Formula & Symmetry & Theory & Electron-phonon resistivity at 300 K [μΩ-cm] \\
\hline
MoNNb & P3m1 & DFT-r2SCAN & 39.3 \\